Calculated properties

Formula; Symmetry; System; Theory; VBM depth below vacuum [eV]
PbSbO2I; Cmcm; (100) surface, 11.5 Å film; BEEF-vdW; 6.3